Simulation summary

Compound; System; Method; Remark; Reaction energy of filling the O vacancy (negative if favourable) (from ½N2, charge 0 when empty and -1 when filled, Fermi level at the conduction band minimum) [eV]; Reaction energy of filling the O vacancy (negative if favourable) (from ½N2, charge +2 when empty and -1 when filled, Fermi level at the conduction band minimum) [eV]
N_O in low-density a-InGaZnO4 (5.24 g/cm³); O site originally coordinated by two Ga at 1.84 and 1.84 Å and one Zn at 2.04 Å; HISS; "a learned potential made the glass; not checked against measurements, and a related check on crystals missed; one site in one model"; -0.02; -1.49